{"compound": "Sr2Zr7O16", "space_group": "R-3, #148", "system": "zirconium self-interstitial", "method": "DD-RSH-CAM", "(4+/3+) charge transition level above the VBM [eV]": 4.33, "(4+/3+) charge transition level below the CBM [eV]": 2.49, "(3+/2+) charge transition level above the VBM [eV]": 4.49, "(3+/2+) charge transition level below the CBM [eV]": 2.33, "(2+/1+) charge transition level above the VBM [eV]": 5.11, "(2+/1+) charge transition level below the CBM [eV]": 1.71}